- antarcticite (CaH<sub>12</sub>O<sub>6</sub>Cl<sub>2</sub>), nitrogen atom occupying an oxygen lattice site (3-fold site), site fraction 1/12: DD-RSH-CAM (remark: doubtful: the result may have an error that comes from the set-up or the analysis) largest atomic spin magnetic moment 0.320 μ_B
- SrCu<sub>2</sub>SiS<sub>4</sub> in I-42m, No. 121: DFT-PBEsol stiffness matrix element C33 56.04 GPa, stiffness matrix element C44 25.99 GPa, Hill-averaged Poisson ratio 0.351, longitudinal wave velocity of the polycrystalline aggregate 4.857 km/s, polycrystalline shear wave velocity 2.325 km/s, Debye temperature from elastic constants 290.9 K